Computed values

r2SCAN on HSE06 geometries gives N on O's site in InGaZnO4 (P2/m) (Ga and Zn ordered in rows, charge 0, spin 1/2, on the O site with 2 Ga and 2 Zn at a mean 2.03 Å, about Cs symmetry, nucleus: In with 6 O at 2.14 to 2.22 Å, 3.22 Å from the atom with the most spin) (remark: the isotropic part lacks core polarization) a Fermi contact hyperfine parameter a of ¹¹⁵In of -24.4 MHz and an anisotropic ¹¹⁵In hyperfine interaction constant b (A∥ = a + 2b) of -0.36 MHz.
r2SCAN+rVV10 gives the band of the antisymmetric deformation of CH3 bonded to N (mixed with the antisymmetric deformation of CH3 bonded to C; 6 modes per cell) at the reacting site after the step N-H* + Hf(NEtMe)4 → N-Hf(NEtMe)3* + HNEtMe on NH<sub>2</sub>-functionalized (101) face of α-cristobalite SiO<sub>2</sub> (4.9 groups/nm²) (cell covering 1.6 square nanometres) (remark: one of several forms of this termination; the product may have lower forms) a relative contribution of the named vibration to the band of 69 %.